Simulation summary

K2TiO3 [Pna21] was studied in r2SCAN+rVV10, where its largest squared coupling factor of the longitudinal thickness mode equals 2.7 %, its maximum longitudinal piezoelectric coefficient d33 equals 9.5 pC/N, its maximum longitudinal piezoelectric stress coefficient equals 0.30 C m⁻², its highest e31,f of a substrate-clamped film equals 0.34 C m⁻², its maximum piezoelectric voltage constant g33 equals 139.4 mV m/N and its largest ratio of the squared effective piezoelectric coefficient e31,f to the absolute permittivity equals 1.7 GPa. sodium sulfide (Na2S) [R3m] was studied in r2SCAN+rVV10, where its largest squared coupling factor of the longitudinal thickness mode equals 19.5 %, its maximum longitudinal piezoelectric coefficient d33 equals 24.8 pC/N, its maximum longitudinal piezoelectric stress coefficient equals 0.85 C m⁻², its maximum piezoelectric voltage constant g33 equals 235.8 mV m/N, its dh equals 22.5 pC/N and its maximum shear piezoelectric coefficient equals 18.5 pC/N. As3 F10 Na1 [P63] was studied in DFT (r2SCAN), where its largest squared coupling factor of the longitudinal thickness mode equals 7.6 %, its maximum longitudinal piezoelectric coefficient d33 equals 19.0 pC/N, its maximum longitudinal piezoelectric stress coefficient equals 0.29 C m⁻², its highest e31,f of a substrate-clamped film equals 0.16 C m⁻², its maximum piezoelectric voltage constant g33 equals 337.4 mV m/N and its largest ratio of the squared effective piezoelectric coefficient e31,f to the absolute permittivity equals 0.4 GPa. Cl3 Ge1 Rb1 [R3c] was studied in r2SCAN+rVV10, where its largest squared coupling factor of the longitudinal thickness mode equals 5.7 %, its maximum longitudinal piezoelectric stress coefficient equals 0.35 C m⁻², its highest e31,f of a substrate-clamped film equals 0.62 C m⁻², its largest ratio of the squared effective piezoelectric coefficient e31,f to the absolute permittivity equals 4.0 GPa, its dh equals 5.6 pC/N and its minimum principal strain per unit electric field along the polar axis equals -19.4 pC/N. Within DFT (r2SCAN), O2 Se1 [Ama2] is found to have a largest squared coupling factor of the longitudinal thickness mode of 37.0 %, a maximum longitudinal piezoelectric coefficient d33 of 72.5 pC/N, a maximum longitudinal piezoelectric stress coefficient of 1.03 C m⁻², a highest e31,f of a substrate-clamped film of 0.81 C m⁻², a maximum piezoelectric voltage constant g33 of 791.3 mV m/N and a largest ratio of the squared effective piezoelectric coefficient e31,f to the absolute permittivity of 4.2 GPa. Within DFT (r2SCAN), cubic KBH4 [F-43m] is found to have a largest squared coupling factor of the longitudinal thickness mode of 0.2 %, a maximum longitudinal piezoelectric coefficient d33 of 2.8 pC/N, a maximum longitudinal piezoelectric stress coefficient of 0.05 C m⁻², a highest e31,f of a substrate-clamped film of 0.05 C m⁻², a maximum piezoelectric voltage constant g33 of 68.0 mV m/N and a largest ratio of the squared effective piezoelectric coefficient e31,f to the absolute permittivity of 0.1 GPa. potassium silver chloride (K3AgCl4) [R3m] was studied in r2SCAN+rVV10, where its largest squared coupling factor of the longitudinal thickness mode equals 5.5 %, its maximum longitudinal piezoelectric coefficient d33 equals 9.1 pC/N, its maximum longitudinal piezoelectric stress coefficient equals 0.31 C m⁻², its maximum piezoelectric voltage constant g33 equals 204.6 mV m/N, its dh equals 17.4 pC/N and its maximum shear piezoelectric coefficient equals 16.3 pC/N. Within r2SCAN+rVV10, sodium tin chloride (NaSnCl3) [Pna21] is found to have a largest squared coupling factor of the longitudinal thickness mode of 27.4 %, a maximum longitudinal piezoelectric coefficient d33 of 44.1 pC/N, a maximum longitudinal piezoelectric stress coefficient of 0.97 C m⁻², a highest e31,f of a substrate-clamped film of 0.44 C m⁻², a maximum piezoelectric voltage constant g33 of 320.7 mV m/N and a largest ratio of the squared effective piezoelectric coefficient e31,f to the absolute permittivity of 1.7 GPa.